First-principles data

Neutral antisite C on the N sublattice in Ti<sub>6</sub>CN<sub>2</sub>O<sub>3</sub> (space group P-1) (36-atom cell, μ<sub>i</sub> = μ<sub>i</sub>(pure element)) was studied in r2SCAN, where its defect formation enthalpy ΔH<sub>f</sub> equals 1.36 eV.

Within HSE06, In<sub>2</sub>Ga<sub>2</sub>P<sub>3</sub>As(010) surface (space group Cm) (d<sub>slab</sub> = 8.1 Å) is found to have a calculated E<sub>g</sub> of 2.28 eV.

Within r2SCAN, Sr<sub>2</sub>GeAsSb(100) surface (space group P-1) (d<sub>slab</sub> = 13.5 Å) is found to have a CBM depth below vacuum of 2.96 eV.

Within r2SCAN, Ti<sub>5</sub>Si<sub>2</sub>N<sub>3</sub> (space group Immm) is found to have a V/N of 12.2 Å³/atom.

Within PBEsol, Mg substituting for Zn in NiZnAs (space group F-43m) (1 in 8) is found to have an electronic density of states near the Fermi level (within about 0.4 eV) of 0.433 states/eV per atom.

Within PBEsol, the (101) surface of Nb5Mo4Fe (space group P4/mmm) (9.3 Å film) is found to have a spin polarization P close to the Fermi level of -2.34 %.

Within LDA, In substituting for Sn in Ca3ZnAl3Sn2 (space group P31m) (1 in 12) is found to have an electronic density of states near the Fermi level (within about 0.4 eV) of 0.364 states/eV per atom.

Within PBEsol, the (001) face of barium silicide Ba<sub>2</sub>Si (space group Pnma) (d<sub>slab</sub> = 10.0 Å) is found to have a surface formation energy of 0.47 J/m2.